Calculated properties

With HSE06, we obtain for Hf3Ti3CoSeS (P-6) a lowest optical phonon at the zone centre (negative if imaginary) of 105.2 cm⁻¹.
Calculations on Rb2LiAsF6 (Fm-3m) (-3.6% uniaxial strain along [001]) with r2SCAN+D3(BJ) yield a volume of 14.3 Å³ per atom.
Calculations on Ti4AgAl5 (P4/mmm) with r²SCAN yield a density of states within about 0.2 eV of the Fermi level of 0.650 states/eV per atom.
With r²SCAN, we obtain for Nb3Mo2Co (Cmmm) a net magnetic moment of 0.19 μB per atom.
Calculations on Cu6Si2O7 (P2/c) with SevenNet-0 (machine-learned potential) (remark: without LO-TO splitting) yield a highest zone-center phonon frequency of 1046 cm⁻¹.
With PBEsol, we obtain for SnTe2 (Fd-3m) a Poisson's ratio (Hill average) of 0.369, a longitudinal speed of sound in a polycrystal of 2.529 km/s, a transverse speed of sound in a polycrystal of 1.151 km/s and an elastic Debye temperature of 122.2 K.
With HSE06, we obtain for In3Al3As2Sb4 (P3m1) (constrained to the Ga3Al3As2Sb4 lattice) a calculated smallest direct gap of 0.515 eV.
With HSE06, we obtain for RuAgF6 (R-3) (+2.4% uniaxial strain along [0001]) a volume of 17.1 Å³ per atom.
Calculations on SiO2 (P21/c) with PBEsol yield a lowest optical phonon at the zone centre (negative if imaginary) of 15.19 cm⁻¹, a mean electronic relative permittivity of 2.128 and a long-wavelength refractive index (mean over directions) of 1.459. When SiO2 (amorphous) is measured, the electronic permittivity is 2.13 (293 K, square of refractive index). When SiO2 (quartz, P3121) is measured, the refractive index is 1.55 (rounded).
With PBEsol, we obtain for LaCrSi (P4/nmm) a formation energy of -0.35 eV per atom.
Calculations on AgCuZnSnTe4 (Aem2) with PBEsol yield a calculated band gap of 0.00 eV.
With r²SCAN, we obtain for Sn5SSe4 (I4/m) a volume of 26.7 Å³ per atom.
Calculations on Ir2InB (Cmcm) (uniaxial [010] strain of +0.5%) with PBEsol yield a volume of 13.6 Å³ per atom.
With LDA, we obtain for Pt5PbGe (P4/mmm) a density of states within about 0.2 eV of the Fermi level of 0.142 states/eV per atom, a shear modulus (Hill average) of 66.79 GPa, a Young's modulus (Hill average) of 182.1 GPa, an elastic constant C11 of 292.2 GPa, an elastic constant C12 of 207.2 GPa and an elastic constant C13 of 176.1 GPa.
Calculations on KCN5O2 (Cc) (-0.5% biaxial strain in the (001) plane) with PBEsol+D3 yield a calculated band gap of 2.80 eV.
Calculations on In3NP2 (P3m1) ((0001) in-plane biaxial strain of +0.8%) with r²SCAN yield a strain normal to the (0001) plane of -0.460 %.